Calculated properties

## Rb5Li5CdMn4Se10 [Cm]
r2SCAN+rVV10 results
magnetic moment: 0.00 μB/atom

## Y2Mn4C5 [C2/m]
r²SCAN results
remark: the magnetic order is undecided
magnetic moment: 0.45 μB/atom